Computed values

trigonal niobium disilicide (space group P3112), Ta_Nb, site fraction 1/9 / PET-MAD-S 1.6 (machine-learned potential) / substitution energy: 0.21 eV